DFT results

Calculations on Ba2GePbS8Sr2 (Pm) with PET-OMAD-S+D3(BJ) (machine-learned potential) yield a formation enthalpy of -1.5 eV atom⁻¹.